Computed values

* AgIrY2C(110) slab (space group P4/mmm), a half layer of Y termination above IrAgC: r²SCAN surface energy σ 1.7 J/m2